Simulation summary

| Formula | System | Method | Remark | Average interfacial Cu-N bond length (added atoms to substrate) [Å] |
|---|---|---|---|---|
| fcc Cu(111) with 5.6 N atoms per nm², deposited at random and annealed | mean of 2 samples, 89 Å² surface cell | r2SCAN meta-GGA | some of the deposited atoms didn't stay | 1.92 |